Computed values

Compound & Symmetry & Theory & Formation energy [eV/atom] \\
\hline
tetragonal LiTcRu$_2$Si$_2$ & I4/mmm & r2SCAN meta-GGA & -0.4 \\
orthorhombic Ba$_2$Ir$_2$Cd & Immm & r2SCAN meta-GGA & -0.2 \\
Mg2Rh2IrBi & P-3m1, no. 164 & r2SCAN meta-GGA & -0.3 \\
tetragonal Pb$_2$CrOsO$_6$ & P4/mmm & r2SCAN+U & -1.5 \\